Simulation summary

compound & symmetry & functional & isochoric specific heat capacity (298 K) [J/(g K)] \\
\hline
Al4SnO7 & Pmn21 & r²SCAN & 0.593 \\
Cs$_{2}$MnTe$_{2}$ & Ibam & r2SCAN+rVV10 & 0.212 \\
stannous sulfate (SnSO$_{4}$) & P$\bar{1}$ & r2SCAN+rVV10 & 0.472 \\
La$_{3}$BO$_{3}$N$_{2}$ & Pnma & r²SCAN & 0.341 \\
NiGeF$_{6}$ & R$\bar{3}$ & r2SCAN+U & 0.646 \\
mercury(II) hydroxide fluoride (Hg(OH)F) & P2$_{1}$2$_{1}$2$_{1}$ & r²SCAN & 0.289 \\
WMoSe4 & P-6m2 & r2SCAN+rVV10 & 0.231 \\
Ca$_{3}$Al$_{2}$P$_{4}$ & C2/c & r²SCAN & 0.667 \\
CaBiCuS$_{3}$ & P2$_{1}$/m & r²SCAN & 0.346 \\
SrCaSb & I4/mmm & r2SCAN+rVV10 & 0.291 \\
SiTeS & P21/c & r2SCAN+rVV10 & 0.345 \\
Ag5AuF8 & I-4 & r²SCAN & 0.362 \\
PdV$_{2}$O$_{6}$ & C2/c & r²SCAN & 0.536 \\
K$_{3}$Ta$_{3}$Si$_{2}$O$_{13}$ & P$\bar{6}$2m & r²SCAN & 0.420 \\
YSb$_{3}$S$_{6}$ & P2$_{1}$/m & r2SCAN+rVV10 & 0.357 \\
ordered Na$_{1.5}$Li$_{1.5}$FeF$_{6}$ & Ia$\bar{3}$d & r2SCAN+U & 0.964 \\
γ-silicon nitride & - & r²SCAN & 0.649 \\
titanium tetrafluoride (TiF$_{4}$) & P2$_{1}$/c & r2SCAN+rVV10 & 0.799 \\
InAl$_{2}$F$_{9}$ & P321 & r²SCAN & 0.685 \\
LiAlAs$_{2}$O$_{7}$ & C2 & r²SCAN & 0.639 \\
PtSnSe$_{4}$ & P2/m & r2SCAN+rVV10 & 0.226 \\
CoVO$_{4}$ & Cmcm & r2SCAN+U & 0.586 \\
α-TeO2 & P41212 & r²SCAN & 0.373 \\
Cs2Al2Sb2O7 & P-3m1 & r²SCAN & 0.367 \\